DFT results

Crystal & Space group & Functional & Hole mass (harmonic mean over directions) [m_e] \\
\hline
Al$_{2}$InNP$_{2}$ & I-4m2, No. 119 & mTASK & 0.325 \\